Computed values

We ran r²SCAN on a Se vacancy in cubic ZnSe (charge +2, atom: Se with 4 Zn at 2.37 to 2.49 Å, 4.0 Å from the defect) and found that its ground-state partial charge on selenium from Bader analysis is -0.79 e and its Se Bader charge variation ΔQ with respect to the perfect lattice is 0.01 e.